Calculated properties

HfPtSe4 (space group P2/m), +1% biaxial strain in the (100) plane; r2SCAN+D3(BJ); calculated smallest direct gap: 0.818 eV
C8HfSi7 (space group P3m1, trigonal); HSE06@PBE; calculated smallest direct gap: 1.774 eV
S3SeW2, 2D form, in-plane εxx = εyy = +2%; GFN1-xTB (tight binding); calculated smallest direct gap: 1.824 eV
GaTe, sheet, +3% uniaxial strain in its plane, at right angles to a shortest lattice vector, other dimensions held; DFT-HSE06; calculated smallest direct gap: 2.405 eV